First-principles data

Within HSE06 on r²SCAN geometries, an O atom (bonded to 2 Ga and 1 Zn; 2.81 Å from the defect) at interstitial H (charge -1; as a hydroxyl; nearest metals Ga at 2.3 Å, Zn at 2.4 Å, Zn at 2.7 Å, Ga at 2.8 Å and In at 2.9 Å) in InGaZnO4 in a low-density amorphous state at 5.53 g/cm³ (remark: such values missed their lab check; a learned potential made the glass; metals trap two of the electrons, and in HSE06 such forms are almost never as stable as charge +1) is found to have an electric quadrupole coupling constant C_Q of the O-17 nucleus of 5.45 MHz.